DFT results

At the rev-vdW-DF2 level, PdPtSi in F4̄3m (remark: without LO-TO splitting) shows a highest Γ-point phonon frequency of 322 cm^-1.